Calculated properties

We ran r²SCAN on Cs2PaF7 [C2/c] and found that its modulus of rigidity (G) is 14 GPa and its E-modulus is 36 GPa.
When GaZrN2 [P4/mmm] is calculated with r²SCAN, the modulus of rigidity (G) is 98 GPa and the E-modulus is 255 GPa.
We ran r²SCAN+rVV10 on Sr₃Ga₂O₆ [I4/mmm, tetragonal] and found that its modulus of rigidity (G) is 63 GPa and its E-modulus is 163 GPa.
When Ti₄AlN₂ [Cmcm, orthorhombic] is calculated with r²SCAN, the modulus of rigidity (G) is 120 GPa and the E-modulus is 295 GPa.
We ran r²SCAN on Fe₂Co₂Al [R3̄m, rhombohedral] and found that its modulus of rigidity (G) is 106 GPa and its E-modulus is 267 GPa.
We ran r²SCAN on Ba₂SiTe₄ [P2₁/m, monoclinic] and found that its modulus of rigidity (G) is 11 GPa and its E-modulus is 28 GPa.
When Pd₄AuBi [P4/mmm, tetragonal] is calculated with r²SCAN, the modulus of rigidity (G) is 45 GPa and the E-modulus is 123 GPa.
When Rh5AuGa4 [P4/mmm] is calculated with r²SCAN, the modulus of rigidity (G) is 80 GPa and the E-modulus is 213 GPa.
We ran r²SCAN on HoFe₅Al₇ [Imm2, orthorhombic] and found that its modulus of rigidity (G) is 87 GPa and its E-modulus is 211 GPa.
When Sc2Fe3Si [P63/mmc] is calculated with r²SCAN, the modulus of rigidity (G) is 90 GPa and the E-modulus is 217 GPa.
When V2Mn3Ga [P-3m1] is calculated with r²SCAN, the modulus of rigidity (G) is 77 GPa and the E-modulus is 179 GPa.
We ran r²SCAN+rVV10 on AgCuCdSiTe₄ [I4̄, tetragonal] and found that its modulus of rigidity (G) is 19 GPa and its E-modulus is 50 GPa.